{"compound": "α-cristobalite SiO2(101) with 4.9 single silanols per nm²", "system": "band of the Hf-O stretch of O bonded to Al and Hf (mixed with the Al-O stretch of O bonded to Al and Hf; one mode per cell) at the reacting site after the step Al-O-H* + HfCl4 → Al-O-HfCl3* + HCl (earlier: AlMe3 monomer binds at O-H and loses Me as CH4, then H2O replaces the grafted group's Me with OH, releasing CH4 (twice)), 1.6 nm² cell", "method": "rev-vdW-DF2", "remark": "not checked against measurements; the product may have lower forms", "absolute IR intensity A per cell (E-field perpendicular to the surface) [km/mol]": 49}
{"compound": "(0001)-oriented β-Si3N4 with 6.0 NH2 and 6.0 NH surface species per nm²", "system": "band of the antisymmetric Si-N stretch of N bonded to Hf and two Si (one mode per cell) at the reacting site after the step N-HfCl3* + N2H4 → N-HfCl2(NHNH2)* + HCl (earlier: HfCl4 binds at N-H and loses Cl as HCl), 1.5 nm² cell", "method": "DFT-PBEsol", "remark": "not checked against measurements; the product may have lower forms; rough, from few k-points", "infrared intensity per cell, sum of the two in-plane polarizations [km/mol]": 650}